First-principles data

Si$_{3}$Te$_{2}$O$_{12}$ (11-26) [R-3] / r²SCAN / surface energy σ: 1.4 J m⁻²
Th$_{2}$Pd$_{6}$B (111) [Fm-3m] / r²SCAN / surface energy σ: 0.9 J m⁻²